Simulation summary

* BeO (P42/mnm), +0.5% uniaxial strain along [001]: DFT-PBEsol computed energy gap 7.15 eV; vs experiment: unstrained BeO (bromellite, P63mc): band gap = 10.2 eV
* Sc2AgLiSe3Te (P1, #1): r²SCAN+SOC computed energy gap 1.84 eV
* intermetallic AgLa (Pm-3m, #221): AM05 computed energy gap 0.00 eV; vs experiment: band gap = 0 eV (a metal, no gap)
* scandium silver telluride (ScAgTe2) (R3m, #160): DFT (LDA) computed energy gap 0.16 eV
* KLi2BiS4 (I-42m): DD-RSH-CAM computed energy gap 2.72 eV
* intermetallic Rh2PdZn3 (P4/mmm, #123), -0.5% equibiaxial strain in (100): hybrid DFT (HSE06) computed energy gap 0.00 eV
* Cu6TeSe6 (R-3m, #166): WC computed energy gap 0.00 eV
* indium gallium nitride (In2GaN3) (P-3m1, #164), (0001) plane strained biaxially by +2%, remaining dimensions unchanged: HSE06@PBE computed energy gap 0.95 eV
* BaGeF6 (R-3m): vdW-DF2 computed energy gap 4.99 eV
* Ir4As4TeSe3 (R3, #146): DFT (LDA) computed energy gap 1.09 eV
* intermetallic CuAl2 (Cmcm, #63): hybrid DFT (HSE06) computed energy gap 0.00 eV; vs experiment: CuAl2 (CuAl2 type, I4/mcm): band gap = 0 eV (a metal, no gap)
* YLaAl2Si2 (P-3m1): DFT (r2SCAN) computed energy gap 0.00 eV
* tin germanide (SnGe) (Cm, #8): hybrid DFT (HSE06) computed energy gap 0.00 eV
* BaMgCu2P2 (P-3m1), +1% biaxial strain in the (11-20) plane, other dimensions held: BEEF-vdW computed energy gap 0.00 eV
* Sn2Ge5C (Cmm2, #35): rSCAN computed energy gap 0.00 eV
* PdBaSiGe2 (I4mm, #107), +2% equibiaxial strain in (100): DFT (r2SCAN) computed energy gap 0.00 eV
* PtAu2In (P4/mmm): hybrid DFT (HSE06) computed energy gap 0.00 eV
* InScTi2Ag2 (I4mm): HISS computed energy gap 0.00 eV
* yttrium lutetium aluminum sulfide (Y2LuAlS6) (R3, #146), in the unit cell of Y2ScAlS6: hybrid DFT (HSE06) computed energy gap 3.14 eV
* scandium yttrium oxide (ScYO3) (R-3, #148), in the unit cell of ScInO3: PBEsol0 computed energy gap 6.96 eV; vs experiment: ScYO3 (phase not stated): band gap = 5.8 eV (film, co-sputtered on Ge)
* Al3NAs2 (I-4m2, #119), +3% equibiaxial strain in (001): GW (G₀W₀@r²SCAN) computed energy gap 1.62 eV
* intermetallic PtZnGa (P-62m, #189): hybrid DFT (HSE06) computed energy gap 0.00 eV
* mercury gallium sulfide (HgGaS2) (I4/mcm, #140): sX-LDA computed energy gap 0.00 eV
* tin lead silicide (Sn5Pb3Si2) (Cm, #8): HISS computed energy gap 0.00 eV